crystal  space group  system  theory  result
ordered Mo0.75W0.25S1.25Se0.75  P3m1  (0001)-plane biaxial strain: +0.8%  MACE-MPA-0+D3(BJ) (machine-learned potential)  strain energy per atom 2.093 meV/atom; ⟨σ_∥⟩ (tension positive) 2.221 GPa
Au2Li  P-3m1  (0001)-plane biaxial strain: +3.6%  rSCAN  density of states N(E) averaged over approximately E_F ± 0.2 eV 0.238 states/eV per atom; average Fermi velocity 12.29 10⁵ m/s